At the HSE06 hybrid DFT level, an As vacancy near the interface of HfO2 on Ga-terminated GaAs(001) (1.8 Å into the GaAs from interface 1, the upper cation-terminated (001) face of GaAs against HfO2, at a site bonded to 4 Ga) (remark: one site in one model; one charge is only metastable; this method missed its lab check) shows an ε(+2/+1) − E_VBM, GaAs of -0.26 eV, an energy from the +2/+1 defect transition level up to the GaAs CBM of 1.51 eV, a (+2/+1) charge transition level above the a-HfO₂ VBM of 1.91 eV and an energy from the +2/+1 transition level up to the amorphous HfO₂ CBM of 3.64 eV.